Computed values

Q: What does r2SCAN+rVV10 give for monoclinic HfMg$_{3}$Cs$_{2}$Se$_{6}$ in P2$_{1}$/c?
A: The energy of formation is -1.51 eV per atom.

Q: What does the study of doping limits (r2SCAN+rVV10, against HSE06's band edges) give for monoclinic GeS$_{2}$ in P2$_{1}$/m?
A: The n-type doping limit below the conduction-band bottom is -1.51 eV.